Ba5P4 [Cmce], (001) surface, 8.3 Å film
functional: r²SCAN
ionization potential: 2.15 eV

Cu2SiS2Se [Imm2], (010) surface, 22.0 Å film
functional: r²SCAN
ionization potential: 4.65 eV